DFT results

crystal	space group	case	functional	remark	result
SiO2 with an amorphous structure	-	reaction Si-O + HBr → Si-Br + H-O of one molecule with one Si-O bond, single 1.64 Å bond picked for low TS energy, attacked Si 4-fold coordinated by O, leaving O 2-fold coordinated by Si, bond angle at that O 128°	r2SCAN+rVV10	this method missed its lab check on reaction energies; a learned potential made the glass	Δ_rG at 25 °C and gas partial pressures of 1 bar each 0.59 eV; Δ_rG at 400 °C and gas partial pressures of 1 bar each 1.14 eV; Δ_rG at 900 °C and gas partial pressures of 1 bar each 1.83 eV
the gas-phase dissociative ionization e⁻ + FeCp(SiH3)(CO)2 → FeCp(SiH3)(CO)⁺ (rearranged) + CO + 2 e⁻	-	-	ωB97M-V//ωB97X-D3(BJ)	not checked against measurements; the double hybrid and the other functionals disagree; a ground state's spin is unsure	thermochemical threshold at 0 K 8.47 eV
dissociation step *CH3C(C)CH → *CH3CCH + *C on the (111) facet of Al3Sc terminated by both Al and Sc	-	-	r2SCAN+rVV10//rev-vdW-DF2	not checked against measurements; an adsorbed atom has sunk below the surface	ΔE_rxn (species adsorbed separately) -0.04 eV
HfO4Si	I41/amd, tetragonal	aluminum replacing silicon, charge 0, spin 1/2, about Cs symmetry, nucleus: Hf with 8 O at 2.05 to 2.29 Å, 2.2 Å from the atom with the most spin	HSE06 hybrid DFT	a lower, rearranged state exists	atomic spin population (Voronoi partitioning) -0.009 electrons; spin-up minus spin-down p occupation in the atom's PAW sphere -0.001 electrons; d-orbital spin population in the atom's PAW sphere -0.009 electrons
isolated Ir adatom at an Cu-alloyed A-type step edge on Ir(111) (Cu in alternate edge sites)	-	-	RPBE	the same calculation in r2SCAN+rVV10 missed its lab check on barriers; the added element's arrangement is assumed	diffusion barrier for hops on the terrace above the step 0.555 eV; diffusion barrier for hopping along the lower step edge 1.289 eV; step-descent barrier by hopping, from the upper step edge 1.092 eV; excess energy of the hop-down transition state over the terrace-hop transition state 0.414 eV; activation energy for step descent via the exchange mechanism, starting at the upper edge 0.395 eV; additional step-edge barrier for exchange descent, taken as descent saddle energy minus terrace saddle energy -0.283 eV
gaseous RuOCl2	-	name: dichlorooxoruthenium	ωB97M-V without VV10//ωB97X-D3(BJ)	a ground state's spin is unsure	magnitude of the dipole moment 1.13 D
SiO2 on (001) silicon (model 3)	-	Si dangling bond (backed by three Si, a model of the Pb1 centre) near the interface, 1.0 Å into the Si from interface 1, total charge 0, reaction: Si-H → bare Si + H in a nearby bond	HISS + transition-state theory with a kT/h prefactor	one path at one site in one model; the same calculation in HSE06 missed its lab check	log₁₀ of the forward reaction rate (s⁻¹) including zero-point energy at 125 °C -22.6; log₁₀ of the forward reaction rate (s⁻¹) including zero-point energy at 400 °C -7.9; log10 of the backward rate constant in s⁻¹, including ZPE correction, at 125 °C 5.2; log10 of the backward rate constant in s⁻¹, including ZPE correction, at 400 °C 8.6
O_i in low-density a-InGaZnO4 (ρ = 4.75 g/cm³)	-	at a site where it rests at charge 0 as a peroxide ion, with O bonded to Ga at 1.84 Å, and O bonded to Zn at 1.90 Å, In at 2.18 Å, Fermi level at the conduction band minimum, against ½O2	DD-PBE0	a learned potential made the glass; not checked against measurements, and a related check on crystals missed; a single hole may be bound too weakly; one site in one model	formation energy in charge state -1 -0.47 eV
wurtzite GaN with Sc on 8.33% of the cation sites	-	(0001) film at +3% biaxial strain, one quasi-random Ga44Sc4N48 cell	r2SCAN meta-GGA	not checked against measurements	c-axis longitudinal speed of sound under open-circuit conditions 7.45 km/s
amorphous multicomponent oxide with In, Ga and Zn cations in a mole ratio of 1:1:2	-	Ga atom (with a share of the trapped electrons; neighbours O at 1.90, 1.93 and 2.06 Å; nearest metal Zn at 2.67 Å; 3.5 Å from the defect) at an O vacancy holding one H (charge -1; as H on metal; the missing O was bonded to 2 Ga and 1 Zn; nearest metals Ga at 1.6 Å, Zn at 2.0 Å, In at 3.0 Å, Zn at 3.2 Å and Zn at 3.4 Å)	HSE06 ΔSCF on r2SCAN geometries	not checked against measurements; a learned potential made the glass; it may ionize in a larger cell; metals trap two of the electrons, and in HSE06 such forms are almost never as stable as charge +1; includes a lasting rearrangement of the glass; without the cell's charged background, about 0.2 eV higher per unit of positive charge	XPS chemical shift ΔE_b of the Ga 2p level relative to its mean in the defect-free film -1.22 eV
Ru(0001) with adsorbed C2H2	-	-	optB88-vdW//rev-vdW-DF2	the same calculation in rev-vdW-DF2 missed its lab check on binding energies	G_ads (harmonic), 10 Pa, 200 °C -1.79 eV; G_ads (harmonic), 10 Pa, 300 °C -1.53 eV; G_ads (harmonic), 10 Pa, 400 °C -1.28 eV
the reaction cyclo[CH2CH2CH2CH2CH2CH2CHCH]* → cyclo[CH2CH2CH2CHCH2CH2CHCH]* + H* on Rh(211)	-	-	rev-vdW-DF2	this method missed its lab check	E_a from the adsorbed reactant 0.60 eV; transition-state energy referenced to the vapor-phase reactant -1.48 eV
isolated slab with 5 metal-atom layers built from bulk P21/c HfO2 in the (111) orientation	-	O → 2 Cl substitution, 1 per 49 Å² on each side	one-shot HSE06 on r2SCAN+rVV10 orbitals and geometries	this method missed its lab check; the k-mesh can miss a band edge	bulk-referenced ionization potential (average of the two surfaces) 9.09 eV
amorphous In-Zn oxide (In:Zn = 1:1)	-	O atom (of a hydroxyl; neighbours Zn at 2.04 Å (which has 4 O), Zn at 2.05 Å (4 O), In at 2.24 Å (6 O); H at 0.970 Å; 0.97 Å from the defect) at interstitial H (charge +1; as a hydroxyl; nearest metals Zn at 2.5 Å, Zn at 2.5 Å, In at 2.8 Å, In at 2.9 Å and In at 3.1 Å)	HSE06 on r2SCAN geometries	such values missed their lab check; a learned potential made the glass	¹⁷O NMR quadrupolar coupling parameter C_Q -6.94 MHz; η_Q 0.28
the reaction SiH4* → SiH3* + H* on Mo(110) precovered with 1.7 (CH3)3CN per nm²	-	1.75 nm² cell	RPBE//rev-vdW-DF2	no saddle was found on the path; the clean surface's value is doubtful; the clean surface's cell may differ in width; the top lies below the separated reactants or products	E_max(covered) − E_max(clean) along the proposed path, each referenced to the gas -0.07 eV
AlN(0001) with every outermost Al atom capped, 75% by NH2 and 25% by NH3	-	MoF6 adsorbed, in-plane cell area 1.00 nm²	r2SCAN+rVV10	includes a surface proton's move; the polar slab has an unscreened field	change in the cell's dipole moment on adsorption (positive if its positive end points outward) -1.80 e Å; zero-point correction to the adsorption energy, ΔE_ZPE 0.14 eV; ΔS_ads^harm at 250 °C, 1 bar -217 J/(mol K)
Ti at the Mo(110)/β-Si3N4(0001) coincidence interface	-	one solute per 1.05 nm² of interface, lattice-matched at 15:2 surface cells with a 19.5° twist, mismatch strain of 3.6% and 1.5% taken up by Si3N4	GGA-PBEsol	the same calculation in r2SCAN missed its lab check; an idealized interface, with no sites tried inside the Si3N4	free-surface minus interface segregation energy per solute atom (Rice-Wang, negative = embrittling), with the solute on the Mo fracture surface 0.44 eV
cubic SeZn	-	boron replacing zinc, defect charge of +1	r2SCAN meta-GGA	-	nearest-neighbor B–Se distance (4 Se atoms) 2.13 Å; B–Se bond-stretching force constant (4 nearest Se neighbours) 3.7 eV/Å²
formation of the GeClI2⁺/Cl⁻ ion pair in electron collisions with free GeCl2I2 molecules	-	-	r2SCAN-D4//ωB97X-D3(BJ)	not checked against measurements	thermochemical threshold at 0 K 7.83 eV
Ag on Ru's site in amorphous Ru50Ta50	-	mean over sites	PBEsol on r2SCAN geometries	not checked against measurements; a learned potential made the glass; only 2 sites gave a value	E_f of the substitutional defect relative to bulk Ag and bulk Ru 1.29 eV
gas-phase ion-pair formation e⁻ + InMe(iBu) → InMe⁻ + iBu⁺ (rearranged) + e⁻	-	-	CCSD(T)//ωB97X-D3(BJ)	not checked against measurements	thermochemical threshold at 0 K 7.38 eV
gaseous TaCl3Br2	-	name: dibromotrichlorotantalum	ωB97M-V without VV10//ωB97X-D3(BJ)	not checked against measurements	mean static electronic polarizability ⟨α⟩ 19.5 Å³
substitutional defect (SH)_Se in an unsupported 2H-WSe2 monolayer	-	-	HSE06 hybrid DFT	the spin is unsure; such sites, shapes and spins missed their lab check	total magnetic moment (spin only) in charge state -1 0.0 μB
monolayer H-MoTe2 on a polar monolayer of CuInP2S6	-	√3×√3 on 1×1 cells, rotated by 30°, the polar layer strained to fit, the polar layer's dipole towards H-MoTe2, which lies on its side with the Cu	rev-vdW-DF2 with spin-orbit coupling	not checked against measurements	valence band offset (H-MoTe2's edge minus the polar layer's) 0.950 eV; valence band edge of H-MoTe2 relative to the vacuum below the polar layer -5.535 eV; conduction band offset (H-MoTe2's edge minus the polar layer's) 0.187 eV; conduction band edge of H-MoTe2 relative to the vacuum below the polar layer -4.519 eV
beta-N4Si3	-	carbon–phosphorus defect pair (C_Si–P_Si), charge -3, atom: N with 1 P at 1.53 Å and 1 Si at 1.64 Å, 1.5 Å from the defect	r2SCAN ΔSCF	such values missed their lab check	N 1s core-level shift relative to the same site in the perfect crystal -3.03 eV; N 1s binding energy minus its site-averaged value in the defect-free lattice -2.93 eV; initial-state component of the nitrogen 1s XPS chemical shift, referenced to the same crystallographic site in the defect-free host -2.91 eV; final-state contribution to the N 1s core-level shift relative to the same site in the perfect crystal -0.12 eV
amorphous multicomponent oxide with In, Ga and Zn cations in a mole ratio of 1:2:1	-	O atom (neighbours Ga at 1.83 Å (which has 4 O), Zn at 1.99 Å (4 O), In at 2.13 Å (5 O)), 1 eV broadening applied, energies calibrated with the experimental ZnO peak, for defect-free quenched realization 2 after reorganising to a lower-energy structure	LAK with a full core hole on r2SCAN geometries	not checked against measurements; a learned potential made the glass	O K-edge σ_abs at peak 1 of 2 0.75 Mb; O K-edge XAS peak cross-section (peak 2 of 2) 1.18 Mb
the transition state in the aqueous cleavage of the In-N bond of In(OH)2(H2O)-NH2 (a cluster model of InN) by acid hydrolysis with H3O⁺	-	3 further explicit waters, etchant at 1 mol/L, hydrolysis; at this point: In-N breaks	B3LYP-D4/C-PCM	-	r(In–N_leaving) 2.965 Å; absolute value of the imaginary frequency 166 cm-1
otherwise H-covered 4H-SiC(11-20)	-	reaction B(CH3)3(g) → B(CH3)2* + CH3* (dissociative adsorption; B(CH3)2 goes to the C atom and CH3 to the Si atom) at two bonded surface atoms (bare Si and bare C), in-plane supercell area 1.07 nm²	ωB97M-V//r2SCAN+rVV10	r2SCAN+rVV10 missed its lab check on barriers	surface reaction barrier from the adsorbed reactant, E_act 0.27 eV; TS energy vs. separated reactants -0.30 eV; reverse barrier height E_b,rev 2.01 eV; overall energy barrier (largest rise from any state to a later one) 0.27 eV
gas-phase oxidative addition Ru(C2H5)Cp(CO) + SiH2Cl2 → RuH(SiHCl2)(C2H5)Cp(CO)	-	-	PW6B95-D3(BJ)//ωB97X-D3(BJ)	the same calculation in ωB97M-V missed its lab check on activation energies	Δ‡H at 298 K (singlet PES, referenced to separated reactants) 36.5 kJ mol⁻¹
gas-phase dissociative electron attachment e⁻ + 4-NCC6H4NH2 → C6H6N⁻ (SMILES Nc1cc[c]cc1) + CN	-	parent molecule: 4-aminobenzonitrile	B2GP-PLYP-D3(BJ)//ωB97X-D3(BJ)	not checked against measurements	thermochemical threshold at 0 K 5.16 eV
Ag	Fm-3m, cubic	Ag vacancy at the energy maximum along the 1/6[11-2] slip on (111)	PBEsol on r2SCAN geometries	not checked against measurements	segregation energy at the site closest to the fault plane (negative = bound) -0.024 eV
isolated neutral K–Au atom pair	-	lowest electronic state obtained, classical binary collision, repulsive part of the potential only, potassium on gold at rest, incident energy in the lab frame	scalar-relativistic r2SCAN	not checked against measurements	−(1/N)(dE/dx)_n at E = 120 eV 146 eV Å²; −(1/N)(dE/dx)_n at E = 360 eV 273 eV Å²; −(1/N)(dE/dx)_n at E = 1199 eV 504 eV Å²; −(1/N)(dE/dx)_n at E = 3596 eV 788 eV Å²